DFT results

TaPtSi2 (space group Pmn2_1), (100) surface plane, 5.2 Å thick film
functional: PBE
remark: doubtful: it includes the strain energy of another functional's geometry
surface energy γ: 1.72 J/m^2

NbPSe (space group Immm), (100) surface plane, 6.9 Å thick film
functional: PET-OMat-S (machine-learned potential)
surface energy γ: 1.07 J/m^2

WMo2Si6 (space group C222), (001) surface plane, 6.6 Å thick film
functional: PBE
surface energy γ: 2.00 J/m^2

CoWP (space group Pnma), (010) surface plane, 7.4 Å thick film
functional: BLYP
remark: doubtful: it includes the strain energy of another functional's geometry
surface energy γ: 1.86 J/m^2

GaSb, (110) surface plane, 4.3 Å thick film
functional: PBE+D3(BJ)
remark: doubtful: it includes the strain energy of another functional's geometry
surface energy γ: 0.57 J/m^2

Hg2SeTe (space group Pmc21), (010) surface, 7.7 Å film
functional: PBE+D4
remark: doubtful: it includes the strain energy of another functional's geometry
surface energy γ: 0.23 J/m^2

Sc2InAlN4 (space group R-3m), (11-20) surface, 6.3 Å film
functional: PBEsol
surface energy γ: 2.22 J/m^2

MnP-type WP (space group Pnma), (001) surface, 12.5 Å film
functional: PBE
surface energy γ: 2.14 J/m^2